First-principles data

crystal  symmetry  case  functional  remark  enthalpy of formation [eV/atom]  experimental value
Y2Ga3Al2N7  R3m, No. 160  -  PET-OMAD-S+D3(BJ) (machine-learned potential)  -  -0.97  -
NbAl5  P6322  -  WC  doubtful: it includes the strain energy of another functional's geometry  -0.21  -
Nb6CN2  P-31m, No. 162  P-31m configuration, 33% heteroatomic pairs  DFT (LDA)  doubtful: it includes the strain energy of another functional's geometry  -1.11  -
LiGaO2  P4/mmm, No. 123  -  DFT (LDA)  -  -2.12  -
Pb2ZrNbO6  P4/mmm  -  MACE-MPA-0 (machine-learned potential)  -  -2.30  -
ordered Ge0.75Si0.25  P-6m2, No. 187  -  PET-MAD-S 1.6 (machine-learned potential)  -  0.02  -
CsB2C6  Amm2, No. 38  -  DFT (PBE)  -  -0.09  -
MoC  P63/mmc  -  DFT (LDA)  doubtful: it includes the strain energy of another functional's geometry  -0.05  MoC (phase not stated): formation enthalpy -28.5 kJ/mol (298.15 K)
spinel Ni3S4  -  -  DFT (PBEsol)  -  -0.48  formation enthalpy -301.2 kJ/mol, or -0.446 eV/atom (298 K)
CaZnGeBi2  P-6m2, No. 187  -  SevenNet-l3i5 (machine-learned potential)  doubtful: it includes the strain energy of another functional's geometry  -0.14  -
PtCu4  Immm  -  DFT (r2SCAN)  doubtful: it includes the strain energy of another functional's geometry  -0.08  -
Sn2CN4  Aea2  -  RPBE  doubtful: it includes the strain energy of another functional's geometry  0.39  -
Mg2MoP2F  P-6m2, No. 187  -  DFT (PBEsol)  -  -1.04  -
Sr2InNbS6  Pmm2, No. 25  -  PET-OMat-S (machine-learned potential)  -  -1.19  -
ScVNb2O8  C222, No. 21  -  DFT (r2SCAN)  -  -3.07  -
SbBP2  P3m1, No. 156  -  DFT (PBEsol)  -  0.19  -